Al(N(CH$_{3}$)$_{2}$)2 on the Al/Sc-terminated Al$_{3}$Sc(111) surface by r2SCAN+rVV10//rev-vdW-DF2 (remark: the same calculation in rev-vdW-DF2 missed its lab check) -> formation energy (against Al(s), CH4(g), NH3(g) and H2(g)) 2.31 eV
Si$_{0.5}$Ge$_{0.5}$(100)-(2×1), with one F on each dimer atom, etch step (*Ge)(*GeF)(*Si)SiF + HF(g) → (*Ge)(*Si)SiF2 + *GeHF (HF breaking the Si-Ge dimer bond), initial bond lengths at one Si site: Si–F 1.59 Å, Si–Si 2.36 Å, Si–Ge 2.39 and 2.47 Å, cell area 1.22 nm² by HSE06-D3(BJ)//r2SCAN+rVV10 (remark: r2SCAN+rVV10 missed its lab check on barriers; one random arrangement of the alloy) -> activation barrier (from the adsorbed state) 1.36 eV, transition-state energy (relative to the separated reactants) 1.00 eV, reverse barrier 2.50 eV
amorphous InGaZnO4 of low density (5.53 g/cm³), In atom (neighbours O at 2.04, 2.05, 2.05 and 2.16 Å; nearest metal Zn at 3.21 Å; 2.32 Å from the defect) at an O vacancy (charge +2; the missing O was bonded to 3 In and 1 Ga; nearest metals Ga at 2.1 Å, In at 2.3 Å, In at 2.6 Å, In at 2.6 Å and Ga at 3.3 Å) by HSE06 ΔSCF on r2SCAN geometries (remark: not checked against measurements; a learned potential made the glass; includes a lasting rearrangement of the glass; without the cell's charged background, about 0.2 eV higher per unit of positive charge) -> core-level In 3d binding-energy shift (relative to its element's mean in the defect-free film) 0.71 eV
SiC (F-43m), recoiling C atom, bonded to 4 Si, 184-atom cell at 0 K, kicked along [0.75 0.4 1], 54° from pointing at a bonded neighbour, on a line that passes 1.0 Å from the C atom 2.9 Å ahead, one trajectory after a recoil of 27.1 eV by r2SCAN molecular dynamics -> potential energy over the perfect crystal's (at 23.74 fs) 16.65 eV, potential energy over the perfect crystal's (at 36.39 fs) 20.88 eV, potential energy over the perfect crystal's (at 55.94 fs) 22.33 eV, potential energy over the perfect crystal's (at 82.42 fs) 20.84 eV, potential energy over the perfect crystal's (at 121.81 fs) 19.16 eV, potential energy over the perfect crystal's (at 181.83 fs) 18.04 eV
CH$_{3}$N* → CH$_{3}$* + N* on Ir(111) by harmonic transition-state theory on rev-vdW-DF2 (remark: this method missed its lab check on barriers) -> log10 of the forward rate constant in s⁻¹ (200 °C) -4.6, log10 of the forward rate constant in s⁻¹ (300 °C) -1.5, log10 of the forward rate constant in s⁻¹ (400 °C) 0.7, log10 of the backward rate constant in s⁻¹ (300 °C, per site at unit coverages) 0.2
one Cr atom on free-standing monolayer 1H-WS2 with one S vacancy in the upper face, where it lands from above by r2SCAN+rVV10 -> Bader charge of Cr 0.73 e, Hirshfeld moment of Cr 4.06 μB, net spin moment 4 μB, shortest Cr-W distance 2.72 Å
vacuum-separated Hf$_{0.5}$Zr$_{0.5}$O$_{2}$ ($\bar{1}$01) slab containing 8 cation layers and constructed from the monoclinic structure (space group P21/c), alternating Hf and Zr planes, 1 H$_{2}$O adsorbed per 35 Å² cell on each surface by r2SCAN+rVV10 (remark: not checked against measurements) -> mean cation Bader charge in cation layer 1 (counted from the surface, mean of both faces) 2.64 e, mean cation Bader charge in cation layer 2 (counted from the surface, mean of both faces) 2.66 e, mean cation Bader charge in cation layer 3 (counted from the surface, mean of both faces) 2.66 e, mean cation Bader charge in cation layer 4 (counted from the surface, mean of both faces) 2.66 e
hydroxylated ($\bar{1}$11)-oriented monoclinic HfO$_{2}$ surface with 2.3 × 10¹⁴ terminal and 2.3 × 10¹⁴ bridging OH per cm², band of the antisymmetric C-H stretch of CH3 bonded to Si (mixed with the antisymmetric C-H stretch of CH3 bonded to N; 5 modes per cell) at the reacting site after the step O-H* + SiMe2(NMe2)2 → O-SiMe2(NMe2)* + HNMe2, supercell cross-section 1.3 nm² by r2SCAN+rVV10 (remark: such values missed their lab check in r2SCAN+rVV10; the product may have lower forms) -> harmonic wavenumber of the band's lowest mode 3058 cm-1, harmonic wavenumber of the band's highest mode 3108 cm-1, harmonic wavenumber (as seen by a field normal to the surface) 3081 cm-1, harmonic wavenumber (as seen by a field parallel to the surface) 3087 cm-1